Q: What does r²SCAN+rVV10 give for S₂Cl₂ (Fdd2)?
A: The computed least direct gap is 2.52 eV.

Q: What does hybrid DFT (HSE06) give for CsNa₂As (cesium sodium arsenide) (Fm-3m)?
A: The computed least direct gap is 1.22 eV.

Task: estimate the hybrid DFT (HSE06) result for SrCuN (strontium copper nitride) (Pnma).
Answer: computed least direct gap 1.16 eV

Task: estimate the hybrid DFT (HSE06) result for β-FeSi₂.
Answer: computed least direct gap 1.69 eV
Measurements on it find a smallest direct gap of 0.89 eV (β, 85 K, optical measurements).

Task: estimate the hybrid DFT (HSE06) result for AgF (P63/mmc).
Answer: computed least direct gap 2.11 eV
When AgF (Fm-3m) is measured, the smallest direct gap is 4.63 eV (single crystal, direct transition at zone centre).

Q: What does r²SCAN+rVV10 give for Mg₂CdAs₂ (magnesium cadmium arsenide) (Pm)?
A: The computed least direct gap is 0.91 eV.

Q: What does hybrid DFT (HSE06) give for BaLaMgTaO6 (F-43m)?
A: The computed least direct gap is 5.11 eV, the density is 7.39 g/cm³ and the energy above competing phases is 69 meV/atom.

Task: estimate the r²SCAN+rVV10 result for KNaPd₂S₄ (potassium sodium palladium sulfide) (C2/m).
Answer: computed least direct gap 1.59 eV

Q: What does hybrid DFT (HSE06) give for NaInTe₂ (sodium indium telluride) (I-42d)?
A: The computed least direct gap is 2.12 eV.

Task: estimate the hybrid DFT (HSE06) result for ZnCo₄O₅ (zinc cobalt oxide) (I-4m2).
Answer: computed least direct gap 2.41 eV and density 5.33 g/cm³

Task: estimate the DFT (r2SCAN) result for brownmillerite-type Sr₂MnGaO₅.
Answer: computed least direct gap 1.41 eV

Q: What does hybrid DFT (HSE06) give for Tl₂CdSnTe₄ (thallium cadmium tin telluride) (I-42m)?
A: The computed least direct gap is 0.91 eV.

Task: estimate the DFT (r2SCAN) result for 2H-LiTaS₂.
Answer: computed least direct gap 1.83 eV

Q: What does HSEsol give for BaMg₂BeSe₄ (barium magnesium beryllium selenide) (Ama2)?
A: The computed least direct gap is 3.15 eV, the density is 4.12 g/cm³ and the energy above competing phases is 109 meV/atom.

Task: estimate the hybrid DFT (HSE06) result for SrLaZnInSe₅ (Cmc2₁).
Answer: computed least direct gap 1.28 eV

Task: estimate the DFT (r2SCAN) result for ZnWO₄ (zinc tungsten oxide) (C2/m).
Answer: computed least direct gap 3.16 eV